First-principles data

* Zr in place of one Si atom 5.1 Å below the Si-terminated PtSi(011) surface, axes b < a < c: rev-vdW-DF2 h_Zr above the clean-surface top atomic plane -5.08 Å, off-site relaxation distance of zirconium 0.50 Å, shortest Zr–Pt distance 2.59 Å, shortest Zr–Si distance 2.93 Å, partial charge on Zr from Bader analysis 1.71 e, maximum host-atom displacement 0.74 Å
* Si/Ti-terminated TiSi(210) with one Ti atom 0.4 Å below the surface replaced by Zr, unit-cell axes b < c < a: rev-vdW-DF2 h_Zr above the clean-surface top atomic plane -0.22 Å, off-site relaxation distance of zirconium 0.21 Å, shortest Zr–Si distance 2.60 Å, shortest Zr–Ti distance 3.19 Å, partial charge on Zr from Bader analysis 1.20 e, maximum host-atom displacement 0.12 Å